Relaxed structures from a DFT study of HBr adsorbed on bare monoclinic ZrO2(001)

They can include metastable forms and reference structures, such as a clean host or a free molecule. Learned potentials proposed many of the starting structures, and made any amorphous part.

A slab (BrHO64Zr32), relaxed in r2SCAN+rVV10 with the first 24 atoms held:
98
Lattice="10.2553 0 0 0 10.4642 0 0 0 27" pbc="T T F"
O 4.068 3.734 5
O 9.196 3.734 5
O 4.068 8.966 5
O 9.196 8.966 5
O 1.314 1.067 5.239
O 6.441 1.067 5.239
O 1.314 6.299 5.239
O 6.441 6.299 5.239
Zr 2.827 5.001 5.897
Zr 7.954 5.001 5.897
Zr 2.827 10.233 5.897
Zr 7.954 10.233 5.897
Zr 0.121 2.426 6.085
Zr 5.249 2.426 6.085
Zr 0.121 7.658 6.085
Zr 5.249 7.658 6.085
O 1.55 3.726 6.686
O 6.678 3.726 6.686
O 1.55 8.959 6.686
O 6.678 8.959 6.686
O 3.697 1.302 6.989
O 8.825 1.302 6.989
O 3.697 6.534 6.989
O 8.825 6.534 6.989
O 3.951 3.991 7.615
O 9.084 3.99 7.605
O 3.954 9.222 7.609
O 9.083 9.222 7.606
O 0.932 1.58 7.963
O 6.059 1.581 7.97
O 0.932 6.811 7.972
O 6.055 6.815 7.977
Zr 2.489 2.835 8.503
Zr 7.626 2.833 8.502
Zr 2.492 8.071 8.506
Zr 7.621 8.07 8.498
Zr 4.811 0.234 8.807
Zr 9.939 0.236 8.808
Zr 4.81 5.466 8.819
Zr 9.939 5.463 8.813
O 6.358 4.177 9.339
O 1.231 9.414 9.34
O 6.36 9.417 9.338
O 1.225 4.173 9.35
O 3.272 1.321 9.72
O 8.402 1.322 9.727
O 3.264 6.556 9.746
O 8.396 6.56 9.731
O 3.618 3.896 10.246
O 8.757 3.898 10.223
O 3.616 9.116 10.235
O 8.734 9.126 10.229
O 0.545 1.066 10.63
O 5.654 1.043 10.654
O 0.521 6.28 10.655
O 5.637 6.263 10.666
Zr 2.082 4.989 11.173
Zr 7.206 4.982 11.162
Zr 2.095 10.248 11.154
Zr 7.2 10.214 11.157
Zr 4.411 2.41 11.487
Zr 9.581 2.428 11.478
Zr 4.378 7.614 11.496
Zr 9.503 7.624 11.472
O 5.977 3.643 12.03
O 0.867 3.655 12.043
O 5.933 8.876 12.002
O 0.754 8.965 12.015
O 2.958 1.259 12.343
O 8.054 1.279 12.355
O 2.878 6.483 12.399
O 8.02 6.482 12.366
O 8.372 3.918 12.901
O 3.162 9.165 12.917
O 8.299 9.173 12.95
O 3.201 3.964 13.002
O 0.226 1.547 13.318
O 5.334 1.532 13.332
O 0.159 6.779 13.304
O 5.28 6.73 13.361
Zr 6.949 2.637 13.772
Zr 6.748 8.024 13.893
Zr 1.557 8.129 13.865
Zr 9.249 0.196 14.049
Zr 1.681 2.849 14
Zr 4.059 0.184 14.05
Zr 9.141 5.476 14.075
Zr 3.87 5.573 14.154
O 0.311 4.159 14.708
O 5.568 9.379 14.739
O 5.936 4.198 14.775
O 0.377 9.415 14.807
O 2.705 1.265 14.934
O 7.987 1.43 14.982
O 7.926 6.767 14.995
O 2.768 6.98 14.96
H 5.786 4.086 15.724
Br 3.154 4.074 16.271

A slab (BrHO64Zr32), relaxed in r2SCAN+rVV10 with the first 24 atoms held:
98
Lattice="10.2553 0 0 0 10.4642 0 0 0 27" pbc="T T F"
O 4.068 3.734 5
O 9.196 3.734 5
O 4.068 8.966 5
O 9.196 8.966 5
O 1.314 1.067 5.239
O 6.441 1.067 5.239
O 1.314 6.299 5.239
O 6.441 6.299 5.239
Zr 2.827 5.001 5.897
Zr 7.954 5.001 5.897
Zr 2.827 10.233 5.897
Zr 7.954 10.233 5.897
Zr 0.121 2.426 6.085
Zr 5.249 2.426 6.085
Zr 0.121 7.658 6.085
Zr 5.249 7.658 6.085
O 1.55 3.726 6.686
O 6.678 3.726 6.686
O 1.55 8.959 6.686
O 6.678 8.959 6.686
O 3.697 1.302 6.989
O 8.825 1.302 6.989
O 3.697 6.534 6.989
O 8.825 6.534 6.989
O 3.961 3.993 7.585
O 9.086 3.985 7.602
O 3.949 9.218 7.62
O 9.078 9.224 7.608
O 0.934 1.573 7.964
O 6.06 1.565 7.977
O 0.936 6.81 7.964
O 6.065 6.808 7.958
Zr 2.504 2.829 8.483
Zr 7.628 2.828 8.496
Zr 2.481 8.081 8.52
Zr 7.628 8.053 8.499
Zr 4.82 0.215 8.829
Zr 9.938 0.235 8.815
Zr 4.814 5.466 8.796
Zr 9.945 5.46 8.806
O 1.223 4.153 9.345
O 6.376 4.2 9.315
O 6.329 9.343 9.399
O 1.217 9.415 9.363
O 3.263 1.303 9.734
O 8.374 1.304 9.731
O 3.272 6.543 9.73
O 8.414 6.552 9.717
O 3.634 3.871 10.159
O 8.75 3.878 10.222
O 8.747 9.127 10.217
O 3.599 9.115 10.254
O 0.522 1.081 10.643
O 0.556 6.304 10.624
O 5.633 1.017 10.659
O 5.676 6.306 10.654
Zr 2.126 5.007 11.113
Zr 7.198 4.964 11.14
Zr 7.215 10.218 11.158
Zr 2.099 10.286 11.188
Zr 4.342 2.384 11.476
Zr 9.529 2.405 11.506
Zr 4.38 7.615 11.515
Zr 9.584 7.666 11.465
O 5.957 3.595 11.952
O 0.764 3.771 12.088
O 0.822 8.98 12.057
O 5.779 9.115 12.218
O 8.06 1.215 12.345
O 2.952 6.458 12.349
O 8.088 6.475 12.334
O 2.805 1.363 12.376
O 3.205 3.969 12.75
O 8.313 3.895 12.898
O 3.234 9.104 12.941
O 8.317 9.097 12.882
O 5.303 1.462 13.334
O 5.34 6.745 13.347
O 0.255 6.801 13.287
O 0.186 1.547 13.366
Zr 1.691 2.899 13.828
Zr 6.741 2.828 13.863
Zr 7.026 7.703 13.871
Zr 4.744 10.121 13.881
Zr 9.34 5.341 13.969
Zr 1.59 8.175 13.962
Zr 9.112 0.241 14.064
Zr 3.936 5.415 14.127
O 0.376 4.077 14.738
O 5.635 4.219 14.662
O 0.215 9.373 14.793
O 2.801 6.875 14.932
O 6.097 9.176 14.895
O 7.873 1.512 14.959
O 8.088 6.471 15
O 2.989 3.824 15.292
Br 2.899 0.588 15.617
H 3.623 3.306 15.797

A slab (BrHO64Zr32), relaxed in r2SCAN+rVV10 with the first 24 atoms held:
98
Lattice="10.2553 0 0 0 10.4642 0 0 0 27" pbc="T T F"
O 4.068 3.734 5
O 9.196 3.734 5
O 4.068 8.966 5
O 9.196 8.966 5
O 1.314 1.067 5.239
O 6.441 1.067 5.239
O 1.314 6.299 5.239
O 6.441 6.299 5.239
Zr 2.827 5.001 5.897
Zr 7.954 5.001 5.897
Zr 2.827 10.233 5.897
Zr 7.954 10.233 5.897
Zr 0.121 2.426 6.085
Zr 5.249 2.426 6.085
Zr 0.121 7.658 6.085
Zr 5.249 7.658 6.085
O 1.55 3.726 6.686
O 6.678 3.726 6.686
O 1.55 8.959 6.686
O 6.678 8.959 6.686
O 3.697 1.302 6.989
O 8.825 1.302 6.989
O 3.697 6.534 6.989
O 8.825 6.534 6.989
O 3.949 3.996 7.622
O 9.075 3.984 7.615
O 3.955 9.219 7.618
O 9.064 9.216 7.622
O 0.942 1.573 7.946
O 6.071 1.567 7.959
O 0.946 6.802 7.955
O 6.068 6.804 7.953
Zr 2.487 2.835 8.504
Zr 7.604 2.848 8.51
Zr 2.487 8.078 8.511
Zr 7.605 8.069 8.522
Zr 4.822 0.231 8.818
Zr 9.936 0.243 8.791
Zr 4.804 5.487 8.809
Zr 9.948 5.467 8.798
O 1.212 9.409 9.336
O 1.21 4.151 9.362
O 6.342 4.194 9.355
O 6.321 9.363 9.415
O 3.286 1.329 9.718
O 8.395 1.333 9.724
O 3.3 6.587 9.73
O 8.433 6.575 9.723
O 3.595 3.905 10.267
O 8.723 3.906 10.251
O 3.607 9.149 10.259
O 8.724 9.144 10.275
O 0.538 1.071 10.58
O 5.674 1.081 10.62
O 0.561 6.281 10.61
O 5.717 6.364 10.62
Zr 2.049 4.96 11.197
Zr 7.19 5.001 11.171
Zr 2.071 10.265 11.16
Zr 7.199 10.251 11.213
Zr 4.371 2.385 11.491
Zr 9.515 2.372 11.453
Zr 4.415 7.647 11.489
Zr 9.575 7.644 11.456
O 5.917 3.701 12.034
O 0.88 8.877 12.005
O 0.802 3.633 12.07
O 5.802 9.129 12.227
O 2.853 1.303 12.326
O 3.027 6.401 12.336
O 8.08 1.232 12.363
O 8.088 6.496 12.356
O 3.195 3.844 13.05
O 8.333 3.892 12.976
O 3.261 9.06 12.984
O 8.365 9.128 13.022
O 0.229 1.409 13.189
O 5.383 1.454 13.234
O 0.301 6.673 13.204
O 5.422 6.719 13.28
Zr 1.674 2.621 13.899
Zr 6.737 2.815 13.896
Zr 7.042 7.777 13.913
Zr 1.658 8.01 13.895
Zr 4.621 10.234 13.931
Zr 9.394 5.306 14.019
Zr 4.087 5.436 14.056
Zr 9.236 0.257 14.203
O 0.647 4.162 14.669
O 0.395 9.235 14.726
O 5.548 4.153 14.773
O 3.196 1.033 14.919
O 7.805 1.461 14.943
O 5.903 9.145 14.914
O 8.146 6.519 15.003
O 2.874 6.721 14.959
H 2.765 0.836 15.765
Br 0.489 1.523 16.286

A slab (BrHO64Zr32), relaxed in r2SCAN+rVV10 with the first 24 atoms held:
98
Lattice="10.2553 0 0 0 10.4642 0 0 0 27" pbc="T T F"
O 4.068 3.734 5
O 9.196 3.734 5
O 4.068 8.966 5
O 9.196 8.966 5
O 1.314 1.067 5.239
O 6.441 1.067 5.239
O 1.314 6.299 5.239
O 6.441 6.299 5.239
Zr 2.827 5.001 5.897
Zr 7.954 5.001 5.897
Zr 2.827 10.233 5.897
Zr 7.954 10.233 5.897
Zr 0.121 2.426 6.085
Zr 5.249 2.426 6.085
Zr 0.121 7.658 6.085
Zr 5.249 7.658 6.085
O 1.55 3.726 6.686
O 6.678 3.726 6.686
O 1.55 8.959 6.686
O 6.678 8.959 6.686
O 3.697 1.302 6.989
O 8.825 1.302 6.989
O 3.697 6.534 6.989
O 8.825 6.534 6.989
O 3.958 3.987 7.605
O 9.083 3.989 7.605
O 3.954 9.223 7.594
O 9.076 9.222 7.613
O 0.936 1.567 7.969
O 6.061 1.564 7.978
O 0.937 6.807 7.956
O 6.072 6.799 7.951
Zr 2.497 2.829 8.499
Zr 7.623 2.829 8.495
Zr 7.632 8.049 8.508
Zr 2.49 8.074 8.496
Zr 4.809 0.216 8.825
Zr 9.939 0.229 8.822
Zr 4.831 5.461 8.796
Zr 9.945 5.469 8.803
O 1.229 4.169 9.336
O 6.367 4.176 9.338
O 6.322 9.343 9.398
O 1.198 9.382 9.376
O 3.252 1.3 9.748
O 8.37 1.307 9.738
O 8.423 6.547 9.711
O 3.298 6.552 9.7
O 3.615 3.854 10.223
O 8.737 3.878 10.224
O 3.612 9.126 10.172
O 8.744 9.127 10.23
O 0.514 1.076 10.646
O 0.583 6.325 10.627
O 5.719 6.309 10.631
O 5.616 1.02 10.672
Zr 2.103 4.991 11.131
Zr 7.205 4.966 11.157
Zr 7.202 10.212 11.163
Zr 2.111 10.266 11.164
Zr 4.401 7.639 11.435
Zr 4.337 2.358 11.531
Zr 9.478 2.381 11.484
Zr 9.638 7.697 11.496
O 5.922 3.617 11.992
O 0.719 3.765 12.041
O 0.819 9.043 12.121
O 5.792 9.109 12.207
O 3.062 6.389 12.277
O 8.133 6.484 12.329
O 8.004 1.222 12.358
O 2.79 1.305 12.422
O 3.268 9.031 12.761
O 3.164 3.923 12.903
O 8.295 3.91 12.934
O 8.336 9.107 12.887
O 0.117 1.548 13.338
O 5.374 6.78 13.307
O 0.292 6.866 13.323
O 5.267 1.449 13.389
Zr 1.593 2.847 13.783
Zr 6.697 2.841 13.899
Zr 7.063 7.73 13.861
Zr 4.68 10.073 13.896
Zr 9.383 5.383 13.957
Zr 4.019 5.483 14.039
Zr 1.673 8.301 14.036
Zr 9.059 0.246 14.092
O 0.494 4.169 14.735
O 5.57 4.247 14.693
O 0.212 9.457 14.832
O 2.776 6.748 14.886
O 6.16 9.221 14.855
O 7.864 1.561 14.983
O 8.117 6.487 14.993
O 3.059 9.664 15.152
Br 3.017 2.352 15.934
H 2.77 10.204 15.896

A slab (BrHO64Zr32), relaxed in r2SCAN+rVV10 with the first 24 atoms held:
98
Lattice="10.2553 0 0 0 10.4642 0 0 0 27" pbc="T T F"
O 4.068 3.734 5
O 9.196 3.734 5
O 4.068 8.966 5
O 9.196 8.966 5
O 1.314 1.067 5.239
O 6.441 1.067 5.239
O 1.314 6.299 5.239
O 6.441 6.299 5.239
Zr 2.827 5.001 5.897
Zr 7.954 5.001 5.897
Zr 2.827 10.233 5.897
Zr 7.954 10.233 5.897
Zr 0.121 2.426 6.085
Zr 5.249 2.426 6.085
Zr 0.121 7.658 6.085
Zr 5.249 7.658 6.085
O 1.55 3.726 6.686
O 6.678 3.726 6.686
O 1.55 8.959 6.686
O 6.678 8.959 6.686
O 3.697 1.302 6.989
O 8.825 1.302 6.989
O 3.697 6.534 6.989
O 8.825 6.534 6.989
O 3.954 3.991 7.595
O 9.076 3.99 7.613
O 3.958 9.219 7.605
O 9.083 9.221 7.605
O 0.937 1.575 7.956
O 6.072 1.567 7.951
O 0.936 6.8 7.969
O 6.061 6.796 7.978
Zr 2.49 2.841 8.496
Zr 7.632 2.816 8.508
Zr 2.498 8.061 8.499
Zr 7.623 8.061 8.495
Zr 4.831 0.229 8.796
Zr 9.944 0.237 8.803
Zr 4.809 5.448 8.825
Zr 9.939 5.461 8.822
O 1.229 9.401 9.336
O 6.367 9.408 9.338
O 1.198 4.15 9.376
O 6.322 4.111 9.398
O 3.298 1.319 9.701
O 8.423 1.314 9.712
O 3.252 6.532 9.748
O 8.371 6.539 9.738
O 3.612 3.893 10.173
O 8.744 3.894 10.231
O 3.615 9.085 10.224
O 8.737 9.11 10.225
O 0.582 1.092 10.627
O 5.719 1.077 10.631
O 0.514 6.308 10.646
O 5.616 6.252 10.672
Zr 2.103 10.223 11.131
Zr 2.111 5.033 11.164
Zr 7.202 4.979 11.164
Zr 7.205 10.198 11.157
Zr 4.4 2.407 11.435
Zr 9.637 2.464 11.496
Zr 4.337 7.59 11.531
Zr 9.478 7.613 11.484
O 5.922 8.849 11.992
O 0.72 8.995 12.04
O 0.819 3.809 12.121
O 5.791 3.877 12.207
O 3.061 1.156 12.278
O 8.132 1.251 12.33
O 2.792 6.535 12.423
O 8.004 6.454 12.359
O 3.267 3.798 12.761
O 8.335 3.875 12.888
O 8.295 9.142 12.935
O 3.164 9.153 12.903
O 5.373 1.547 13.307
O 0.291 1.632 13.324
O 0.117 6.779 13.337
O 5.268 6.68 13.388
Zr 1.592 8.079 13.783
Zr 7.061 2.498 13.861
Zr 4.677 4.842 13.897
Zr 6.697 8.073 13.899
Zr 4.019 0.25 14.039
Zr 9.382 0.151 13.958
Zr 1.672 3.067 14.036
Zr 9.059 5.478 14.092
O 0.494 9.401 14.734
O 5.57 9.477 14.694
O 0.212 4.224 14.832
O 2.774 1.513 14.886
O 6.156 3.989 14.855
O 8.115 1.256 14.994
O 7.864 6.792 14.984
O 3.059 4.426 15.155
H 2.768 4.967 15.897
Br 3.017 7.577 15.932

A slab (BrHO64Zr32), relaxed in r2SCAN+rVV10 with the first 24 atoms held:
98
Lattice="10.2553 0 0 0 10.4642 0 0 0 27" pbc="T T F"
O 4.068 3.734 5
O 9.196 3.734 5
O 4.068 8.966 5
O 9.196 8.966 5
O 1.314 1.067 5.239
O 6.441 1.067 5.239
O 1.314 6.299 5.239
O 6.441 6.299 5.239
Zr 2.827 5.001 5.897
Zr 7.954 5.001 5.897
Zr 2.827 10.233 5.897
Zr 7.954 10.233 5.897
Zr 0.121 2.426 6.085
Zr 5.249 2.426 6.085
Zr 0.121 7.658 6.085
Zr 5.249 7.658 6.085
O 1.55 3.726 6.686
O 6.678 3.726 6.686
O 1.55 8.959 6.686
O 6.678 8.959 6.686
O 3.697 1.302 6.989
O 8.825 1.302 6.989
O 3.697 6.534 6.989
O 8.825 6.534 6.989
O 3.96 3.989 7.602
O 9.077 3.994 7.618
O 3.955 9.225 7.607
O 9.082 9.219 7.608
O 0.932 1.583 7.969
O 6.055 1.587 7.969
O 0.921 6.822 7.982
O 6.058 6.813 7.975
Zr 2.502 2.833 8.497
Zr 7.613 2.843 8.507
Zr 2.493 8.072 8.496
Zr 7.621 8.07 8.507
Zr 4.806 0.24 8.81
Zr 9.945 0.229 8.803
Zr 4.813 5.46 8.813
Zr 9.935 5.467 8.823
O 1.248 4.198 9.314
O 1.239 9.417 9.334
O 6.36 9.421 9.328
O 6.353 4.179 9.354
O 3.272 1.325 9.73
O 8.397 1.318 9.719
O 3.264 6.559 9.735
O 8.378 6.549 9.757
O 3.642 3.898 10.22
O 8.74 3.896 10.249
O 3.609 9.125 10.233
O 8.742 9.104 10.237
O 0.522 1.026 10.644
O 5.667 1.063 10.644
O 0.493 6.246 10.682
O 5.639 6.278 10.661
Zr 2.083 4.978 11.147
Zr 7.227 10.242 11.138
Zr 7.221 5.021 11.182
Zr 2.072 10.22 11.163
Zr 4.451 2.435 11.49
Zr 9.525 2.386 11.469
Zr 4.353 7.615 11.468
Zr 9.49 7.597 11.526
O 0.865 3.599 11.951
O 0.801 8.879 12.005
O 5.902 8.927 11.995
O 6.019 3.669 12.066
O 8.085 1.222 12.338
O 2.947 1.271 12.357
O 2.879 6.482 12.367
O 8.007 6.468 12.438
O 3.23 3.928 12.896
O 8.291 9.156 12.933
O 8.4 3.893 13.012
O 3.169 9.181 12.959
O 0.194 1.534 13.317
O 5.349 1.573 13.34
O 5.271 6.776 13.316
O 0.143 6.765 13.372
Zr 1.75 2.717 13.802
Zr 6.68 8.126 13.803
Zr 1.591 8.07 13.903
Zr 4.082 0.24 14.046
Zr 6.764 2.895 14.019
Zr 9.157 0.224 14.053
Zr 3.962 5.497 14.078
Zr 9.324 5.275 14.172
O 0.715 4.225 14.619
O 5.389 4.187 14.733
O 5.547 9.404 14.746
O 0.407 9.418 14.751
O 7.826 1.344 14.941
O 2.844 1.451 14.979
O 2.768 6.801 14.998
O 8.001 6.952 15.038
H 7.789 6.746 15.957
Br 8.192 4.162 16.322

A slab (BrHO64Zr32), relaxed in r2SCAN+rVV10 with the first 24 atoms held:
98
Lattice="10.2553 0 0 0 10.4642 0 0 0 27" pbc="T T F"
O 4.068 3.734 5
O 9.196 3.734 5
O 4.068 8.966 5
O 9.196 8.966 5
O 1.314 1.067 5.239
O 6.441 1.067 5.239
O 1.314 6.299 5.239
O 6.441 6.299 5.239
Zr 2.827 5.001 5.897
Zr 7.954 5.001 5.897
Zr 2.827 10.233 5.897
Zr 7.954 10.233 5.897
Zr 0.121 2.426 6.085
Zr 5.249 2.426 6.085
Zr 0.121 7.658 6.085
Zr 5.249 7.658 6.085
O 1.55 3.726 6.686
O 6.678 3.726 6.686
O 1.55 8.959 6.686
O 6.678 8.959 6.686
O 3.697 1.302 6.989
O 8.825 1.302 6.989
O 3.697 6.534 6.989
O 8.825 6.534 6.989
O 3.955 3.993 7.607
O 9.082 3.987 7.608
O 3.96 9.221 7.602
O 9.077 9.226 7.618
O 0.921 1.59 7.983
O 6.059 1.58 7.975
O 0.932 6.815 7.969
O 6.055 6.819 7.969
Zr 2.493 2.839 8.496
Zr 7.621 2.838 8.507
Zr 2.502 8.065 8.497
Zr 7.613 8.075 8.508
Zr 4.813 0.228 8.813
Zr 9.935 0.235 8.823
Zr 4.806 5.473 8.81
Zr 9.945 5.461 8.803
O 1.24 4.185 9.334
O 6.36 4.189 9.328
O 1.248 9.43 9.314
O 6.353 9.411 9.354
O 3.264 1.327 9.735
O 8.397 6.55 9.719
O 3.271 6.557 9.729
O 8.379 1.317 9.757
O 3.609 3.893 10.233
O 8.742 3.873 10.237
O 3.643 9.13 10.22
O 8.74 9.128 10.249
O 0.522 6.258 10.644
O 5.667 6.296 10.644
O 0.493 1.014 10.682
O 5.64 1.046 10.661
Zr 7.227 5.01 11.138
Zr 2.083 10.21 11.147
Zr 2.072 4.988 11.163
Zr 7.221 10.253 11.182
Zr 4.353 2.383 11.468
Zr 9.49 2.366 11.526
Zr 9.525 7.619 11.469
Zr 4.452 7.668 11.491
O 0.801 3.647 12.004
O 5.903 3.695 11.995
O 0.865 8.832 11.951
O 6.019 8.901 12.067
O 8.085 6.454 12.337
O 8.006 1.236 12.438
O 2.879 1.251 12.367
O 2.948 6.503 12.357
O 8.292 3.924 12.933
O 3.23 9.16 12.897
O 3.169 3.949 12.959
O 8.4 9.126 13.013
O 5.272 1.544 13.316
O 0.195 6.765 13.316
O 5.349 6.805 13.34
O 0.143 1.532 13.371
Zr 6.681 2.894 13.803
Zr 1.75 7.949 13.802
Zr 1.592 2.837 13.902
Zr 4.082 5.472 14.046
Zr 6.766 8.127 14.02
Zr 3.964 0.265 14.078
Zr 9.158 5.455 14.053
Zr 9.325 0.043 14.172
O 0.715 9.456 14.619
O 5.546 4.171 14.745
O 5.389 9.418 14.733
O 0.408 4.186 14.751
O 7.827 6.574 14.94
O 2.769 1.568 14.997
O 8.002 1.721 15.038
O 2.843 6.683 14.979
H 7.79 1.514 15.957
Br 8.19 9.393 16.322

A slab (BrHO64Zr32), relaxed in r2SCAN+rVV10 with the first 24 atoms held:
98
Lattice="10.2553 0 0 0 10.4642 0 0 0 27" pbc="T T F"
O 4.068 3.734 5
O 9.196 3.734 5
O 4.068 8.966 5
O 9.196 8.966 5
O 1.314 1.067 5.239
O 6.441 1.067 5.239
O 1.314 6.299 5.239
O 6.441 6.299 5.239
Zr 2.827 5.001 5.897
Zr 7.954 5.001 5.897
Zr 2.827 10.233 5.897
Zr 7.954 10.233 5.897
Zr 0.121 2.426 6.085
Zr 5.249 2.426 6.085
Zr 0.121 7.658 6.085
Zr 5.249 7.658 6.085
O 1.55 3.726 6.686
O 6.678 3.726 6.686
O 1.55 8.959 6.686
O 6.678 8.959 6.686
O 3.697 1.302 6.989
O 8.825 1.302 6.989
O 3.697 6.534 6.989
O 8.825 6.534 6.989
O 3.95 3.993 7.618
O 9.088 3.989 7.602
O 3.955 9.218 7.608
O 9.082 9.225 7.607
O 0.927 1.586 7.969
O 6.06 1.582 7.969
O 0.931 6.812 7.975
O 6.049 6.822 7.982
Zr 2.486 2.842 8.507
Zr 7.63 2.831 8.497
Zr 2.494 8.069 8.506
Zr 7.621 8.071 8.496
Zr 4.818 0.228 8.802
Zr 9.935 0.24 8.81
Zr 4.808 5.467 8.823
Zr 9.942 5.459 8.813
O 6.376 4.197 9.314
O 1.233 9.42 9.328
O 6.368 9.416 9.334
O 1.226 4.178 9.354
O 3.27 1.317 9.719
O 8.4 1.324 9.729
O 8.392 6.558 9.735
O 3.251 6.548 9.757
O 3.613 3.895 10.249
O 8.771 3.897 10.22
O 3.615 9.103 10.237
O 8.737 9.124 10.233
O 5.651 1.025 10.644
O 0.54 1.062 10.644
O 5.622 6.245 10.682
O 0.512 6.277 10.661
Zr 7.212 4.976 11.147
Zr 2.1 10.241 11.138
Zr 2.093 5.02 11.182
Zr 7.201 10.219 11.163
Zr 4.398 2.385 11.469
Zr 9.58 2.434 11.49
Zr 4.362 7.596 11.526
Zr 9.481 7.614 11.468
O 5.993 3.599 11.951
O 0.776 8.925 11.995
O 5.929 8.878 12.004
O 0.892 3.667 12.067
O 2.958 1.22 12.337
O 8.076 1.269 12.357
O 2.88 6.466 12.438
O 8.008 6.481 12.367
O 8.359 3.926 12.897
O 3.165 9.153 12.933
O 3.274 3.891 13.013
O 8.298 9.178 12.959
O 5.324 1.531 13.317
O 0.222 1.571 13.34
O 0.145 6.774 13.316
O 5.272 6.763 13.372
Zr 6.879 2.715 13.802
Zr 1.554 8.124 13.802
Zr 6.72 8.068 13.902
Zr 9.211 0.237 14.046
Zr 1.638 2.893 14.019
Zr 4.031 0.221 14.053
Zr 9.092 5.495 14.078
Zr 4.198 5.273 14.172
O 5.845 4.222 14.62
O 0.262 4.185 14.734
O 0.42 9.401 14.745
O 5.536 9.416 14.751
O 2.7 1.341 14.94
O 7.973 1.448 14.979
O 7.898 6.799 14.997
O 2.873 6.948 15.038
H 2.66 6.74 15.956
Br 3.066 4.159 16.323
